Al$_{3}$BAs$_{3}$Sb in No. 38, -3% uniaxial strain along [001]
functional: DFT-HSE06
calculated minimum direct energy gap: 1.383 eV
energy difference ΔE with respect to the unstrained lattice: 5.870 meV/atom
uniaxial normal stress (compression negative): -2.779 GPa

intermetallic TiCu$_{2}$Ga in No. 225
functional: DFT-PBEsol
single-crystal elastic constant C44: 101.6 GPa
ν$_{VRH}$: 0.351

strontium magnesium rhenium oxide (Sr$_{2}$MgReO$_{6}$) in No. 87
functional: DFT (LDA)
DOS within ~0.2 eV of E$_{F}$: 0.519 states/eV per atom
maximum local spin moment: 0.001 Bohr magnetons

intermetallic Fe$_{2}$CoPtNi$_{2}$ in No. 99
functional: DFT-PBEsol
remark: without LO-TO splitting
maximum zone-center phonon frequency (no LO-TO splitting): 285 cm⁻¹

V$_{5}$Se$_{2}$S$_{2}$ in No. 12, +2.4% biaxial strain in the (001) plane
functional: HSE12s
DOS within ~0.2 eV of E$_{F}$: 0.422 states/eV per atom
energy difference ΔE with respect to the unstrained lattice: 13.91 meV/atom
half-trace of the in-plane stress tensor (compression negative): 6.006 GPa

cobalt titanium chloride (CoTiCl$_{6}$) in No. 148
functional: DFT-r2SCAN
maximum local spin moment: 2.604 Bohr magnetons
median optical transition energy: 4.113 eV

palladium thallium fluoride (PdTl$_{2}$F$_{6}$) in No. 164
functional: DFT-r2SCAN
volume per atom: 15.7 Å³/atom

C10H8BrN3O2 in P21/m
functional: r2SCAN+D3(BJ)
remark: doubtful
average electron effective mass: 8.69 m0

intermetallic Zr$_{2}$Co$_{3}$Ni in No. 166, +1.5% biaxial strain in the (10-10) plane
functional: EAM (force field)
volume per atom: 14.0 Å³/atom

intermetallic RhSn$_{2}$ in No. 140, +2% biaxial strain in the (110) plane, other dimensions held
functional: DFT-r2SCAN
remark: doubtful
energy difference ΔE with respect to the unstrained lattice: 12.16 meV/atom

manganese iron boride (MnFe$_{3}$B$_{4}$) in No. 8
functional: DFT-HSE06
calculated energy band gap: 0.00 eV

yttrium scandium indium nitride (YSc$_{2}$In$_{2}$N$_{5}$) in No. 160, +0.5% uniaxial strain along [0001]
functional: MACE-MPA-0 (machine-learned potential)
energy difference ΔE with respect to the unstrained lattice: 0.311 meV/atom
uniaxial normal stress (compression negative): 1.550 GPa

zirconium niobium tin sulfide (Zr$_{2}$NbSnS$_{8}$) in No. 10
functional: rVV10
volume per atom: 22.6 Å³/atom

Al$_{4}$P$_{3}$Bi in No. 121, on the lattice of Ga4P3Bi
functional: PET-OMAD-S (machine-learned potential)
VRH shear modulus G: 35.19 GPa
VRH-averaged elastic modulus E: 91.13 GPa
single-crystal elastic constant C11: 106.1 GPa
single-crystal elastic constant C12: 57.96 GPa
single-crystal elastic constant C13: 58.68 GPa
single-crystal elastic constant C33: 103.6 GPa

AgCuPS4 in I-4
functional: SCAN+rVV10
calculated energy band gap: 0.00 eV

Cd$_{3}$HgSTe$_{3}$ in No. 160
functional: Stillinger-Weber (force field)
min. optical phonon freq. at Γ (imag. as negative): 33.71 cm⁻¹

Sr3Au2Fe2O5Se2 in I4/mmm
functional: TASK
magnetic moment per atom: 0.70 μB/atom

intermetallic Au$_{2}$ZnGa$_{3}$ in No. 132
functional: PET-OMAD-S (machine-learned potential)
formation energy from the elements: -0.22 eV atom⁻¹

intermetallic CrGa$_{2}$ in No. 191
functional: DFT (LDA)
remark: doubtful: it relaxed to a cell whose proportions differ from the given one's by over 8%
DOS within ~0.2 eV of E$_{F}$: 0.786 states/eV per atom
avg. Fermi velocity v$_{F}$: 2.690 10⁵ m/s
VRH shear modulus G: 42.01 GPa
VRH-averaged elastic modulus E: 116.0 GPa
single-crystal elastic constant C11: 199.9 GPa
single-crystal elastic constant C12: 168.9 GPa

SrCuSF in P4/nmm, -2.4% uniaxial strain along [001]
functional: DFT-PBEsol
remark: doubtful
orientationally averaged effective hole mass (harmonic average): 0.865 m0

intermetallic NbCoNiAl in No. 131
functional: MS-B86bl
remark: doubtful
magnetic moment per atom: 0.35 μB/atom

CsSbH in No. 12
functional: r2SCAN50
calculated minimum direct energy gap: 3.074 eV

ScSb$_{2}$O$_{4}$Cl in No. 123
functional: WC
volume per atom: 14.3 Å³/atom

magnesium zinc oxide (MgZn$_{7}$O$_{8}$) in No. 8, +1.6% biaxial strain in the (100) plane, other dimensions held
functional: PET-OMAD-S+D3(BJ) (machine-learned potential)
energy difference ΔE with respect to the unstrained lattice: 5.604 meV/atom
half-trace of the in-plane stress tensor (compression negative): 4.717 GPa

intermetallic MnPt$_{6}$In in No. 123, +5.4% shear strain between [110] and [001]
functional: WC
magnetic moment per atom: 0.51 μB/atom

Sc5Co4Pb in P4/mmm
functional: DFT-r2SCAN
magnetic moment per atom: 0.14 μB/atom

InAlPSb in P21/m, +2% biaxial strain in the (001) plane
functional: DFT-HSE06
volume per atom: 23.3 Å³/atom

gold bismuth oxide (AuBiO$_{2}$) in No. 11
functional: DD-r2SCANH
calculated energy band gap: 2.01 eV

ZrO2 in P42/nmc, +0.75% shear strain between [100] and [001]
functional: DFT-HSE06
average electron effective mass: 0.79 m0

iron titanium silicide (Fe$_{4}$TiSi$_{3}$) in No. 123, +1% biaxial strain in the (001) plane
functional: DFT (LDA)
DOS within ~0.2 eV of E$_{F}$: 0.279 states/eV per atom

cadmium rhodium hydride (CdRhH$_{6}$) in No. 148
functional: DFT-HSE06
remark: doubtful: it includes the strain energy of another functional's geometry
formation energy from the elements: 0.26 eV atom⁻¹

AuNCO in Cmcm
functional: MS0
remark: doubtful: it includes the strain energy of another functional's geometry
formation energy from the elements: 0.51 eV atom⁻¹